crystal & symmetry & case & functional & result \\
\hline
In2S3 & - & sheet & PBEsol & average nearest-neighbor distance ⟨d$_{NN}$⟩ 2.472 Å; thickness between the outermost atoms 4.810 Å; cell parameter a 3.773 Å; average first-shell bond length around the In site 2.540 Å \\
ordered Cd$_{0.5}$Hg$_{0.5}$Te & P3m1 & +1.5% biaxial strain in (0001), no Poisson relaxation & PBEsol & average nearest-neighbor distance ⟨d$_{NN}$⟩ 2.845 Å; minimum distance from Cd to its nearest neighbors 2.843 Å; distance from Cd to its farthest first-shell neighbor 2.845 Å \\